First-principles data

1. tetragonal niobium trialuminide (I4/mmm), D022 structure, shear on the (001) plane in the [110] direction, remaining stresses relaxed to zero: r2SCAN (remark: this method missed its lab check; in r2SCAN an instability sets in before the peak) theoretical shear strength at the first true-stress peak 18.8 GPa, theoretical strength as a fraction of the shear modulus (τth/μ) 0.162
2. hexagonal cobalt metal (P6_3/mmc), (10-10)[-12-10] shear loading, all other σij = 0: PBEsol (remark: this method missed its lab check; the functionals may not fail in the same way) theoretical shear strength at the first true-stress peak 9.46 GPa, theoretical strength as a fraction of the shear modulus (τth/μ) 0.084
3. orthorhombic platinum monosilicide (Pnma), MnP-type, b < a < c, (101)[010] shear, all other stress components relaxed: RPBE (remark: the same calculation in r2SCAN missed its lab check; in r2SCAN the structure is unstable, or nearly so, even before it's strained; earlier instabilities weren't tested) theoretical shear strength at the first true-stress peak 5.61 GPa
4. germanium (Fd-3m), ordered substitutional alloy with Sn occupying 1/16 of the Ge sites, electrically neutral F-43m cell of Ge15Sn, shear loading along [11-2] on (111), fully relaxed apart from the imposed shear: PBEsol (remark: not checked against measurements; earlier instabilities weren't tested) theoretical shear strength at the first true-stress peak 4.24 GPa, engineering shear strain at peak shear stress 24.5 %, ideal shear strength change (τ_alloy − τ_host)/τ_host -10.4 %
5. hexagonal carborundum (P6_3mc), wurtzite, (10-10)[-12-10] shear, all other stress components relaxed: RPBE (remark: the same calculation in r2SCAN missed its lab check) theoretical shear strength at the first true-stress peak 34.8 GPa
6. gallium mononitride (P6_3mc), ordered substitutional alloy with In occupying 1/4 of the Ga sites, wurtzite-derived Ga3InN4 cell in P3m1, no net charge, (0001) planes fully occupied by indium, shear loading along [-12-10] on (10-10), relaxed so that only the applied shear stress remains: HSE06 on r2SCAN geometries (remark: not checked against measurements; earlier instabilities weren't tested) τ_ideal (est. at r2SCAN γ_peak) 16.4 GPa
7. cubic elemental ruthenium (Fm-3m), (110)[1-10] shear loading, all other σij = 0: RPBE (remark: the same calculation in r2SCAN missed its lab check; in r2SCAN an instability sets in before the peak) theoretical shear strength at the first true-stress peak 26.0 GPa
8. tetragonal pentatungsten trisilicide (I4/mcm), W5Si3 structure, sheared on the (110) plane in the [1-11] direction, all other stresses zero: RPBE (remark: the same calculation in r2SCAN missed its lab check) theoretical shear strength at the first true-stress peak 16.6 GPa
9. orthorhombic hafnium disilicide (Cmcm), C49 (axes c < a < b), (010)-plane shear along [100], relaxed shear with all other stresses zero: RPBE (remark: the same calculation in r2SCAN missed its lab check) theoretical shear strength at the first true-stress peak 13.9 GPa
10. rhombohedral platinum cobaltate (R-3m), delafossite structure, in shear on (0001) along [01-10], other stresses relaxed: RPBE (remark: the same calculation in r2SCAN missed its lab check) theoretical shear strength at the first true-stress peak 26.0 GPa
11. indium monophosphide (F-43m), ordered substitutional alloy with Cd occupying 1/8 of the In sites, electrically neutral F-43m cell of In7CdP8, shear loading along [11-2] on (111), fully relaxed apart from the imposed shear: PBEsol (remark: not checked against measurements; another distortion may set in much earlier; earlier instabilities weren't tested) theoretical shear strength at the first true-stress peak 3.71 GPa, engineering shear strain at peak shear stress 35 %, ideal shear strength change (τ_alloy − τ_host)/τ_host -6.7 %
12. aluminium nitride (P6_3mc), ordered substitutional alloy with B occupying 1/2 of the Al sites, wurtzite-type AlBN2, charge-neutral Cm cell, B ordered in full (0001) layers, (10-10)[-12-10] shear with the remaining stresses relaxed to zero: r2SCAN (remark: not checked against measurements; the cell distorts with no load, and only one orientation of that was followed; B has broken a bond, so the cell is no longer wurtzite; earlier instabilities weren't tested) theoretical shear strength at the first true-stress peak 7.61 GPa, engineering shear strain at peak shear stress 14 %, ideal shear strength change (τ_alloy − τ_host)/τ_host -61.8 %